Simulation summary

formula; symmetry; method; result
CdCr2(P2O7)2; P-1; r2SCAN+U; "average QTAIM atomic volume of Cd 16.3 Å³; average QTAIM atomic volume of Cr 7.6 Å³; average QTAIM atomic volume of P 2.7 Å³; average QTAIM atomic volume of O 14.3 Å³"
Ti6O11; P-1; r2SCAN+U; "average QTAIM atomic volume of Ti 7.4 Å³; average QTAIM atomic volume of O 13.8 Å³"
Cs2Cu(CO3)2; Fdd2; r2SCAN+U; "average QTAIM atomic volume of Cs 36.2 Å³; average QTAIM atomic volume of Cu 12.3 Å³; average QTAIM atomic volume of C 3.3 Å³; average QTAIM atomic volume of O 15.9 Å³"
SrMg2PtGa; I4mm; DFT (r2SCAN); "average QTAIM atomic volume of Sr 19.9 Å³; average QTAIM atomic volume of Mg 8.1 Å³; average QTAIM atomic volume of Pt 42.2 Å³; average QTAIM atomic volume of Ga 36.5 Å³"
rock-salt cerium monophosphide; -; r2SCAN+rVV10; "average QTAIM atomic volume of Ce 21.0 Å³; average QTAIM atomic volume of P 30.3 Å³"
monoclinic dicopper sulfide; P2₁; DFT (r2SCAN); "average QTAIM atomic volume of Cu 14.1 Å³; average QTAIM atomic volume of S 20.8 Å³"
Sc2Ir2Ga3Ge; Cm; DFT (r2SCAN); "average QTAIM atomic volume of Sc 11.1 Å³; average QTAIM atomic volume of Ir 23.6 Å³; average QTAIM atomic volume of Ga 15.5 Å³; average QTAIM atomic volume of Ge 17.2 Å³"
tetragonal BaAu₂Zn₂; P4/nmm; DFT (r2SCAN); "average QTAIM atomic volume of Ba 25.8 Å³; average QTAIM atomic volume of Au 27.6 Å³; average QTAIM atomic volume of Zn 16.2 Å³"